formula  space group  theory  result
SnIn3Pt4Zr4Li3  #160  HSE06, on the structure from r2SCAN+rVV10, of the electrons alone, at long wavelengths  birefringence in HSE06 0.003; refractive index in HSE06 3.995
SnZn2GeP4  #82  Boltzmann equation in the hybrid HSE06  share of the lattice thermal conductivity that is tunnelling between modes at 300 K by the Boltzmann equation in HSE06 0.00 %; ratio of the best direction's lattice thermal conductivity to the worst's at 300 K by the Boltzmann equation in HSE06 1.00; lattice thermal conductivity in its worst direction at 300 K by the Boltzmann equation in HSE06 32.75 W/(m K); mean width of the phonons, as a share of their frequency, at 300 K by the Boltzmann equation in HSE06 0.60 %; mean lattice thermal conductivity in HSE06 at 300 K 32.8 W/(m K)